Within r2SCAN+rVV10, In2HfCl6 in P-3m1 is found to have an average volume per atom of 26.7 Å³/atom.

GdSH in P4/nmm (under 6 GPa) was studied in PBEsol, where its a-axis length equals 3.718 Å, its c equals 6.212 Å, its density equals 7.362 g/cm3, its average distance from each atom to its closest neighbor equals 2.433 Å, its smallest first-neighbour distance of sulfur equals 2.744 Å and its maximum distance from S to its first-shell neighbors equals 2.805 Å.

Within r2SCAN, Bi3Sn4Cs in P4/mmm (remark: doubtful) is found to have a DOS within ~0.2 eV of EF of 0.449 states/eV per atom.

CsICl6 in R-3 ((0001) plane strained biaxially by -3%) was studied in r2SCAN, where its strong-absorption onset (α = 10 μm⁻¹) equals 2.700 eV, its reflectance (589 nm) equals 19.95 %, its optical constant n at 589 nm equals 2.614, its optical constant k at λ = 589 nm equals 0.000, its optical constant n at 193 nm equals 0.888 and its optical constant k at λ = 193 nm equals 0.000.